crystal  symmetry  theory  remark  mixing enthalpy with respect to P21/c MgAlPO5 and P21/c MgInPO5 [meV per atom]
InAl3Mg4P4O20  P1, no. 1  GGA-PBEsol  doubtful: the cell and its end members may not have kept one structure  10.90